Computed values

Crystal; Space group; System; Method; Remark; Surface energy σ [J/m²]
(100)-oriented BiInSe3 surface; Pnma; 14.7 Å film; SCAN; doubtful: it includes the strain energy of another functional's geometry; 0.37
(001)-oriented Ti6CO2 surface; Pnnm; 4.4 Å film; HISS; doubtful: it includes the strain energy of another functional's geometry; 2.09